Calculated properties

atomic N adsorbed on bare Ni(100) (coverage 1.04 per nm²) was studied in r2SCAN+rVV10, where its shortest bond from adsorbate N to surface Ni equals 1.82 Å.